DFT results

| Compound | Symmetry | Case | Functional | Remark | Result |
|---|---|---|---|---|---|
| Al3 As2 B2 P3 | R3m | neutral Al monovacancy (next to 4 P), 70-atom simulation cell | DFT-r2SCAN | - | average nearest-neighbor outward relaxation at the defect site -0.294 Å; maximum displacement of a host atom from its unrelaxed position 0.335 Å |
| Ag3 Si1 Te4 | Pmn21 | - | DFT-PBEsol | - | formation enthalpy -0.02 eV/atom |
| S7 Se3 Sn3 Zr2 | Cm | - | DFT (LDA) | doubtful: it includes the strain energy of another functional's geometry | formation enthalpy -0.87 eV/atom |
| Hf6Si2P | P-62m | - | DFT-r2SCAN | - | formation enthalpy -0.85 eV/atom |
| NbAu4 | I4/m | (110) surface, 9.0 Å film | vdW-DF-C09 | doubtful: it includes the strain energy of another functional's geometry | surface energy σ 1.87 J/m^2 |
| Au3Ag2In | P2/m | (001) surface, 6.4 Å film | optB88-vdW | doubtful: the k-mesh, or the interpolation on it, may be too coarse | density of states within about 0.2 eV of the Fermi energy 0.379 states/eV per atom |
| Ge2 Ni1 Pt1 Ti2 | P-4m2 | - | DFT-HSE06 | - | Debye temperature ΘD from the average sound velocity 406.5 K |
| BaMg4Pd | Pmma | neutral Pd vacancy, 24-atom cell, from the pure elements | DFT-PBEsol | - | formation energy E_f 2.00 eV |
| Nb2Se3Te | P-6m2 | neutral Te vacancy, 36-atom cell, from the pure elements | HSE06+D3(BJ) | doubtful: it includes the strain energy of another functional's geometry | formation energy E_f 1.61 eV |
| H2 Li2 O1 S1 | Pmn21 | - | DFT-PBEsol | - | me* 0.63 m₀ |
| Ca5In | P4/mmm | Pb substituting for In, 1 in 4 | HISS | - | density of states within about 0.4 eV of the Fermi energy 0.655 states/eV per atom |
| O6 Ru2 Sr1 | P-31m | Al on the O site, 5.56% Al doping | DFT-PBEsol | - | R at 589 nm 9.504 %; real refractive index (589 nm) 1.797; absorption index k at 589 nm 0.346; real refractive index (193 nm) 2.217; absorption index k at 193 nm 1.464 |
| Ga2 Mg1 Ti2 | P4/mbm | - | PET-MAD-S 1.6 (machine-learned potential) | - | elastic stiffness constant C44 99.79 GPa; Poisson's ratio (Voigt–Reuss–Hill average) 0.264; polycrystalline longitudinal sound velocity 5.677 km/s; polycrystalline transverse sound velocity 3.216 km/s; Debye temperature ΘD from the average sound velocity 415.2 K |
| Au4In3Sb3 | P3m1 | - | r²SCAN+SOC | - | density of states within about 0.4 eV of the Fermi energy 0.343 states/eV per atom |
| CaAl2O4 | P21/m | P substituting for O (site 2 of 4), 3.12% P | DFT-PBEsol | - | net spin magnetisation per cell 1 μB; largest local magnetic moment (spin contribution) 0.360 μB |
| Cl4 Fr2 Mn1 | I4/mmm | Se on the Cl site (next to 2 Mn), 1/16 substitution | DFT-PBEsol | - | lattice parameter c 16.91 Å; ⟨dNN⟩ (dopant site, 2-fold coordination) 2.415 Å; per-atom volume change ΔV/V0 -0.383 % |
| Fe1 Y4 Zn3 | P4/mmm | neutral Zn-on-Fe antisite defect, 32-atom simulation cell | r²SCAN+rVV10 | doubtful | net spin magnetisation per cell 3.912 μB |
| Al5 Ni2 Ta1 Ti2 | P4/mbm | neutral Ta-on-Ni antisite defect, 40-atom simulation cell | DFT-PBEsol | - | density of states within about 0.4 eV of the Fermi energy 0.622 states/eV per atom |
| Cu1 Ga1 O8 W2 | C2/c | N on the O site (next to 1 Cu and 2 W), 1/32 substitution | DFT-r2SCAN | - | lattice parameter along the a axis 9.200 Å; b-axis lattice constant 11.35 Å; lattice parameter c 4.920 Å; ⟨dNN⟩ (dopant site, 3-fold coordination) 1.930 Å; per-atom volume change ΔV/V0 -0.195 % |
| Ca1 Pt2 Y1(110) surface | Fm-3m | film thickness 9.7 Å | optB88-vdW | - | calculated band-gap energy 0.00 eV |
| ordered Sn0.125Ge0.25Si0.625 | Amm2 | Ga on the Sn site, 1/4 substitution | DFT (LDA) | doubtful: it includes the strain energy of another functional's geometry | substitution energy -0.12 eV |
| TiIrCoAl | P4mm | (110) surface, 4.3 Å film | PBEsol+DMFT | - | maximum long-time d-shell magnetic moment in the paramagnetic phase 0.253 μB; max. d-shell μ_inst 1.569 μB; quasiparticle mass enhancement 1.246 |
| Ti3AgTe6 | R-3 | (11-20) surface, 13.1 Å film | PET-OMAD-S (machine-learned potential) | - | surface energy σ 0.45 J/m^2 |
| Pt5 Rh4 | I4/mmm | - | r²SCAN+rVV10 | - | density of states within about 0.4 eV of the Fermi energy 1.564 states/eV per atom |